Calculated properties

r2SCAN with semicore states run on a-Ga-Zn-O (cation ratio Ga:Zn = 2:1), O atom (bonded to 2 Ga and 1 Zn at 1.85 to 1.88 Å) (the lower in coupling of 2 such), pristine structure from quench run 8 (remark: such values missed their lab check; a learned potential made the glass) finished: quadrupole coupling C_Q of ¹⁷O = 4.56 MHz
r2SCAN+rVV10 run on Si(111) with a full monolayer of OH groups in on-top sites, band of the Hf-Cl stretch of Cl bonded to Hf (mixed with the motion of the slab's own bonds; 2 modes per cell) at the reacting site after the step O-H* + HfCl4 → O-HfCl3* + HCl, supercell cross-section 1.2 nm² (remark: not checked against measurements; an idealized termination; the product may have lower forms; less sure, as it couples to atoms that were held) finished: infrared intensity (per cell, field normal to the surface) = 19 km/mol
binary-encounter-Bethe (BEB) theory on G0W0 levels//ωB97X-D3(BJ) run on gaseous MoO2Cl2(AsH3), name: (arsine)dichlorodioxomolybdenum (remark: not checked against measurements) finished: peak total electron-impact ionization cross section = 18.9 Å², electron energy at the peak of the ionization cross section = 74 eV
r2SCAN+rVV10 run on NH2/NH-terminated β-Si3N4(0001) (6.0 NH2 nm⁻², 6.0 NH nm⁻²), band of the umbrella of CH3 bonded to C (mixed with the wag of CH2 bonded to C and N; 2 modes per cell) at the reacting site before the step N-Hf(NH2)(NEtMe)2* + NH3 → N-Hf(NH2)2(NEtMe)* + HNEtMe (earlier: Hf(NEtMe)4 binds at N-H and loses NEtMe as HNEtMe, then NH3 replaces the grafted group's NEtMe with NH2, releasing HNEtMe), supercell cross-section 1.5 nm² finished: share of the named motion in the band = 72 %
r2SCAN meta-GGA run on a-In-Ga-O (cation ratio In:Ga = 1:2), Ga atom (bonded to 4 O; 2.77 Å from the defect) at an O vacancy with one H 2.3 Å away (charge -1; as H on metal; the missing O was bonded to 1 In and 3 Ga; the metals nearest to the vacant site are Ga at 1.6 Å, Ga at 1.7 Å, Ga at 2.3 Å, In at 2.7 Å and Ga at 3.3 Å) (remark: not checked against measurements; a learned potential made the glass; metals trap two of the electrons, and in HSE06 such forms are almost never as stable as charge +1; without the cell's charged background, about 0.2 eV higher per unit of positive charge; with the core hole its sign may differ) finished: initial-state Ga 1s binding-energy shift (relative to its element's mean in the defect-free film) = -0.19 eV, initial-state Ga 1s binding-energy shift (relative to the same atom without the defect) = -0.11 eV
DD-r2SCAN run on monoclinic hafnium oxide in P21/c, defect pair of a hydrogen interstitial and magnesium on the hafnium site, net magnetization 0 μB (q = +1), 1 μB (q = 0) (remark: one charge is never the lowest (negative U)) finished: mass-weighted displacement ΔQ between the charge states (+1/0) = 4.47 amu^½ Å, largest displacement of an atom between the charge states (+1/0) = 0.70 Å
rev-vdW-DF2 run on reaction Ru(CH2CHCH2)2(cod)* → Ru(CH2CHCH2)(CH2CCH2)(cod)* + H* on Ru(0001) precovered with 7.5 CO per nm², 1.59 nm² cell, cod: 1,5-cyclooctadiene (remark: this method missed its lab check on clean surfaces' barriers; any barrier to entering the layer is left out) finished: energy of the transition state relative to the gas-phase reactant = -1.23 eV
BEEF-vdW on rev-vdW-DF2 geometries run on pristine (111) facet of Rh, ordered monolayer of the alkyne C20H38 (R-C≡CH → RCC* + ½ H2, R = octadecyl), molecules packed at 4.6 per nm², 2 to a cell (remark: not checked against measurements) finished: reaction energy per molecule (from the uncoated surface and the gas, negative if favourable) = -2.68 eV, work function of the uncoated surface = 5.36 eV
RPBE//rev-vdW-DF2 run on dissociation of adsorbed Zn(C2H5)(acac) into adsorbed Zn(acac) and adsorbed C2H5 on Co(0001), acac: acetylacetonate (remark: the top lies below the separated reactants or products) finished: energy of the transition state relative to the gas-phase reactant = 0.69 eV
PBEsol ΔSCF on r2SCAN+rVV10 geometries run on pristine molybdenum (110) substrate, Mo atom (bonded to 4 N, and to 2 Mo of the surface) of intact adsorbed Mo(NtBu)2(NMe2)2, adsorbed at an areal density of 0.65/nm² (remark: not checked against measurements; at best metastable, as a reacted form is lower; less sure for a transition metal in a compound) finished: core-level Mo 3d5/2 binding-energy shift (relative to Mo bonded to 4 N in gaseous Mo(NtBu)2(NMe2)2, after adding the adsorbate-free surface's work function) = -1.93 eV
CCSD(T)//ωB97X-D3(BJ) run on gas-phase reaction RhCl3 + H2O2 → Rh(OOH)Cl2 + HCl (remark: the same calculation in ωB97M-V missed its lab check on activation energies; the saddle lies below the separated products; a ground state's spin is unsure; its basis overbinds saddles with such heavy atoms, so the barrier is probably too low) finished: activation enthalpy at 298 K (from separated reactants, singlet path) = -39.5 kJ/mol
r2SCAN meta-GGA run on a-Ga-Zn-O (cation ratio Ga:Zn = 1:1), Ga atom (bonded to 4 O; 3.87 Å from the defect) at interstitial H (charge -1; as H on metal; nearest metals Zn at 1.7 Å, Zn at 1.7 Å, Ga at 3.1 Å, Ga at 3.2 Å and Ga at 3.4 Å) (remark: such values missed their lab check; a learned potential made the glass; usually not the lowest form at this charge) finished: quadrupole coupling C_Q of ⁷¹Ga = -11.5 MHz, field-gradient asymmetry η = 0.36
transition-state theory on r2SCAN+rVV10 run on hydroxylated α-cristobalite SiO2(101) with 4.9 single silanols per nm², reaction O-SiHMe2* + O3 → O-SiHMe(OOOMe)* (oxidant's insertion; following O-H* + SiH2Me2 → O-SiHMe2* + H2; the grafted Si is bonded to one O of the surface), periodic surface cell, 1.63 nm² (remark: not checked against measurements; a lower path may exist; a spin crossing wasn't calculated; one determinant describes ozone poorly; other bonds change too) finished: log10 of the rate of crossing the barrier in s⁻¹ (from the gas at 1 Torr, per free site, 100 °C) = -4.9, log10 of the rate of crossing the barrier in s⁻¹ (from the gas at 1 Torr, per free site, 200 °C) = -3.4, log10 of the rate of crossing the barrier in s⁻¹ (from the gas at 1 Torr, per free site, 300 °C) = -2.5, log10 of the rate of crossing the barrier in s⁻¹ (from the gas at 1 Torr, per free site, 400 °C) = -1.7, log10 of the rate constant of crossing the barrier in s⁻¹ (from the adsorbed state, 100 °C) = 0.6, log10 of the rate constant of crossing the barrier in s⁻¹ (from the adsorbed state, 200 °C) = 2.9
HSE06 hybrid DFT run on rutile (titanium dioxide), iron on the titanium site, net magnetization 4 μB (q = 0), 5 μB (q = -1) (remark: depends on the cell's size) finished: transition level above valence band (0/-1) = 0.62 eV, transition level below conduction band (0/-1) = 2.80 eV
r2SCAN+rVV10 run on a shorted capacitor of polar (Pca21) Hf0.5Zr0.5O2 (111) between Ru(0001) electrodes, 6 cation planes thick, ordered alloy, hcp Ru strained to fit the film, abrupt single-domain model, polarization counted from cubic fluorite, with Zr in place of all the outermost cations at its top interface (remark: not checked against measurements) finished: difference between the polarities in the two interfaces' mean electron barrier (polarized up minus down) = 0.04 eV, energy difference between the polarities (polarized up minus down) = -0.03 J/m², voltage on the top electrode that makes both polarities equally stable (to first order) = 0.05 V
ωB97X-D3(BJ) run on transition state for the gas-phase silylation reaction VCl4 + SiH2Cl2 → V(SiHCl2)Cl3 + HCl, S = 1/2 pathway (remark: spin-contaminated) finished: magnitude of the imaginary frequency = 650 cm-1, V-H distance (additional bond between the two reactants) = 1.95 Å, V-H Mayer bond order (additional bond between the two reactants) = 0.16, Cl-Si distance (additional bond between the two reactants) = 2.93 Å, total Hirshfeld charge on the first reactant's atoms = -0.10 e, net spin population on the first reactant's atoms = 1.37
r2SCAN meta-GGA run on cubic yttrium oxide, silicon on the yttrium site, charge +2, C1 but nearly C2 symmetry, local vibrational mode: the 4th highest of 4, mostly of atoms other than the defect's Si (remark: its lab check passed, but had no case like this) finished: harmonic wavenumber = 735 cm-1, harmonic wavenumber (³⁰Si in place of ²⁸Si at the defect's Si) = 732 cm-1
G0W0@ωB97X-D3(BJ)//ωB97X-D3(BJ) run on gaseous C6F6, name: hexafluorobenzene (remark: not checked against measurements) finished: binding energy of occupied level 10 (counted from the highest, with levels of like energy grouped) = 20.3 eV, binding energy of occupied level 11 (counted from the highest, with levels of like energy grouped) = 20.6 eV, binding energy of occupied level 12 (counted from the highest, with levels of like energy grouped) = 20.6 eV, binding energy of occupied level 13 (counted from the highest, with levels of like energy grouped) = 22.5 eV, binding energy of occupied level 14 (counted from the highest, with levels of like energy grouped) = 25.4 eV, binding energy of occupied level 15 (counted from the highest, with levels of like energy grouped) = 28.6 eV
r2SCAN meta-GGA run on MgZn7Se8 in F-43m, Ti on Zn's site, an ordered alloy, on the 4b site with 4 Se neighbours at a mean 2.47 Å (remark: the spin is unsure) finished: unpaired electrons (charge +2) = 0.0, unpaired electrons (charge +1) = 1, unpaired electrons (charge 0) = 2, local moment on the Ti atom (charge +1, in its PAW sphere) = 0.93 μB, local moment on the Ti atom (charge 0, in its PAW sphere) = 1.62 μB
RPBE//r2SCAN+rVV10 run on TiN(111) surface with every next-layer N site occupied by NH, reaction N-TiBr3* + NH3 → N-TiBr2(NH2)* + HBr (co-reactant's ligand exchange; following N-H* + TiBr4 → N-TiBr3* + HBr; the grafted Ti is bonded to one N and two NH of the surface), periodic surface cell, 0.93 nm² (remark: r2SCAN+rVV10 missed its lab check on barriers; a higher saddle may lie on the way; a lower path may exist) finished: activation barrier (from the adsorbed state) = 1.63 eV, transition-state energy (relative to the separated reactants) = 1.32 eV, reverse barrier (from the adsorbed products) = 0.18 eV, overall barrier (largest rise from any state to a later one, desorption included) = 1.63 eV
rev-vdW-DF2 run on TiCp2 adsorbed on Si/Ti-terminated Ti5Si3(0001) (remark: this method missed its lab check; the program warned about an electronic state) finished: formation energy (against Ti(s), CH4(g) and H2(g)) = 7.14 eV
ωB97M-V//ωB97X-D3(BJ) run on gaseous Zr(OMe)4(NCMe), name: (acetonitrile)tetramethoxozirconium (remark: not checked against measurements; the ion may have a lower form) finished: adiabatic electron affinity (the anion is rearranged) = 0.21 eV
r2SCAN+rVV10 run on free-standing (10-10)-cut membrane of corundum-structured Ga2O3 (R-3c) comprising 13 cationic layers, Miller indices referred to a 5.0 × 5.0 × 13.4 Å cell, clean surface (remark: not checked against measurements) finished: mean cation Bader charge in cation layer 1 (counted from the surface, mean of both faces) = 1.85 e, mean cation Bader charge in cation layer 2 (counted from the surface, mean of both faces) = 1.96 e, mean cation Bader charge in cation layer 3 (counted from the surface, mean of both faces) = 1.97 e, mean cation Bader charge in cation layer 4 (counted from the surface, mean of both faces) = 1.97 e, mean cation Bader charge in cation layer 5 (counted from the surface, mean of both faces) = 1.98 e, mean cation Bader charge in cation layer 6 (counted from the surface, mean of both faces) = 1.98 e
r2SCAN on r2SCAN+rVV10 geometries run on O-covered Ir(111) (0.25 ML, fcc sites, 2×2), C atom (bonded to 3 H and N; C-N 1.45 Å) of intact adsorbed AlH3(NMe3), adsorbed at an areal density of 0.98/nm² (remark: at best metastable, as a reacted form is lower) finished: Bader charge of C (ground state) = 0.32 e, Bader charge of C (with the core hole, counting its charge) = -0.79 e, adsorbate's gain of Bader electrons with the core hole (which overstates the charge transfer) = 0.36